| compound | space group | system | method | remark | result |
|---|---|---|---|---|---|
| Pb3ZrHfSnO9 | Pm, no. 6 | -0.5% [100] uniaxial strain | revPBE | - | hole effective mass (harmonic mean over directions) 0.798 mₑ |
| Al8P7As | Pmm2 | +2% uniaxial strain along [010] | DFT-PBE | - | hole effective mass (harmonic mean over directions) 0.331 mₑ; strain energy Es 3.093 meV per atom; σ_uniaxial (tensile > 0) 2.350 GPa |
| Ba2SrSeO6 | Fm-3m, no. 225 | - | DFT-r2SCAN | doubtful | hole effective mass (harmonic mean over directions) 2.013 mₑ |
| NaLiS2 | P3m1, no. 156 | - | WC | - | hole effective mass (harmonic mean over directions) 1.307 mₑ |
| W2Mo2S7Se | - | nanosheet, biaxial strain ε∥ = +2% | DFT-PBEsol | - | hole effective mass (harmonic mean over directions) 2.000 mₑ |
| Ga3AlP4 | R3m, no. 160 | - | DFT-r2SCAN | - | hole effective mass (harmonic mean over directions) 0.256 mₑ |
| Mg5Zn2O7 | C2/m, no. 12 | - | DFT-PBEsol | doubtful | hole effective mass (harmonic mean over directions) 1.078 mₑ |
| ScInAlN3 | P3m1, no. 156 | - | DFT-PBE | - | hole effective mass (harmonic mean over directions) 0.716 mₑ |
| Y2CdS4 thiospinel | - | P = 1.5 GPa | DFT (LDA) | - | hole effective mass (harmonic mean over directions) 0.469 mₑ |
| MgZn2O3 | Cmc21 | -2% uniaxial strain along [010] | DFT-PBEsol | doubtful | hole effective mass (harmonic mean over directions) 0.796 mₑ |
| Sc2InAlN4 | R-3m, no. 166 | - | LDA (VWN) | - | hole effective mass (harmonic mean over directions) 0.636 mₑ |
| γ-HMnO2 | P2_1/c, no. 14 | +0.75% shear, axes [100] and [010] | DFT-PBEsol | - | hole effective mass (harmonic mean over directions) 1.685 mₑ; maximum spin magnetic moment on a single atom 3.459 μB; strain energy Es 0.103 meV per atom; τ 0.509 GPa |
| In3ScN4 | Pc, no. 7 | constrained to the In3AlN4 lattice | DFT-r2SCAN | doubtful | hole effective mass (harmonic mean over directions) 0.510 mₑ |
| wurtzite AlN | P63mc | +2% uniaxial strain along [0001], other dimensions held | mBJ | - | hole effective mass (harmonic mean over directions) 0.850 mₑ |
| GeSi2O6 | C2, no. 5 | -1.5% [001] uniaxial strain | DFT-PBEsol | doubtful | hole effective mass (harmonic mean over directions) 3.252 mₑ |
| rutile GeO2 | P4_2/mnm, no. 136 | -0.8% [100] uniaxial strain | WC | - | hole effective mass (harmonic mean over directions) 1.457 mₑ; strain energy Es 0.193 meV per atom; σ_uniaxial (tensile > 0) -0.972 GPa |